| compound | space group | system | method | remark | formation energy [eV per atom] | measured |
|---|---|---|---|---|---|---|
| InSc3O6 | Cm, No. 8 | - | DFT (PBEsol) | - | -3.08 | - |
| Er5Ni2In4 | Pbam, No. 55 | - | DFT (PBE) | - | -0.53 | - |
| InNbC2 | P3m1, No. 156 | P3m1 order with 38% unlike pairs | DFT (PBE) | doubtful: it includes the strain energy of another functional's geometry | 0.56 | - |
| TiNbCo6 | P4/mmm, No. 123 | - | DFT (PBE) | doubtful: it includes the strain energy of another functional's geometry | -0.15 | - |
| SiC | P63/mmc, No. 194 | - | AM05 | - | 0.41 | SiC (phase not stated): formation enthalpy = -65.3 kJ/mol (298 K, marked uncertain) |
| Ga3Al2As4P | R3m, No. 160 | - | r²SCAN+D4 | - | -0.52 | - |
| VAl3O6 | Pc, No. 7 | - | PBE+U | - | -3.17 | - |
| Ga2SbBr | P-6m2, No. 187 | - | DFT-LDA | - | -0.19 | - |
| Mo2Re2S7Se | P3m1, No. 156 | - | PBE+D3(BJ) | - | -0.68 | - |
| PbSnO2S | P4/mmm, No. 123 | - | DFT (PBEsol) | - | -0.91 | - |
| YCoSn | Pnma, No. 62 | - | DFT (PBE) | - | -0.50 | - |
| Pd3Y2AlI2 | I-4m2 | - | DFT (PBE) | doubtful: it includes the strain energy of another functional's geometry | -0.89 | - |
| ScBiO2Se | I4mm | - | MACE-MPA-0 (machine-learned potential) | - | -2.00 | - |
| MoP | P-6m2, No. 187 | - | PW91 | - | -0.67 | - |
| CaMgW2Se8 | I-4, No. 82 | - | DFT (PBEsol) | - | -0.45 | - |
| LiCrC2O6 | R32, No. 155 | - | DFT-LDA | doubtful: it includes the strain energy of another functional's geometry | -1.83 | - |
| GdCo2 | F-43m, No. 216 | - | DFT (PBEsol) | - | -0.18 | - |
| ThNi2Si2 | I4/mmm, No. 139 | - | DFT (PBEsol) | - | -0.91 | - |
| TaTiSi4 | Amm2 | - | PET-OMAD-S (machine-learned potential) | - | -0.55 | - |
| Sn2ZrTiO6 | R3m, No. 160 | - | PW91 | doubtful: it includes the strain energy of another functional's geometry | -2.40 | - |
| AsNbO4 | Pnna, No. 52 | - | DFT (PBE) | - | -2.01 | - |
| Ge2Si3C3Sn2 | R3m, No. 160 | - | SevenNet-0 (machine-learned potential) | doubtful: it includes the strain energy of another functional's geometry | 0.31 | - |
| GeVCSn | Pmm2, No. 25 | - | DFT (r2SCAN) | - | 0.53 | - |
| BiSc3SeTe5 | Cm, No. 8 | - | DFT-LDA | doubtful: it includes the strain energy of another functional's geometry | -0.89 | - |
| OsNBr | P-6m2, No. 187 | - | DFT (r2SCAN) | doubtful: it includes the strain energy of another functional's geometry | 1.01 | - |
| Cd3SSeTe | P3m1, No. 156 | - | DFT (PBEsol) | - | -0.49 | - |
| CoPd3Si4 | P4mm, No. 99 | - | SevenNet-l3i5 (machine-learned potential) | - | -0.42 | - |
| HfNb2O6 | I4/mmm, No. 139 | - | DFT-LDA | - | -3.22 | - |
| Hf2CP | R-3m, No. 166 | - | DFT-LDA | - | -1.16 | - |
| AuAgPdSn | P3m1 | - | DFT (PBEsol) | - | 0.08 | - |
| MoSnSi | P3212, No. 153 | - | r²SCAN+D3(BJ) | - | 0.01 | - |
| Ga2Al2NP3 | Pm, No. 6 | - | r²SCAN+D3(BJ) | doubtful: it includes the strain energy of another functional's geometry | -0.63 | - |